First-principles data

α-Al₂O₃, Taᵢ, net spin moment: 1 μB for charge 0, 2 μB for charge -1, metastable defect configuration for charge 0 by DD-r²SCAN (remark: one charge is never the lowest (negative U); the spin is unsure; from an extrapolated curve; such values missed their lab check) -> relaxation energy in charge state -1, from the equilibrium geometry of charge state 0 2.72 eV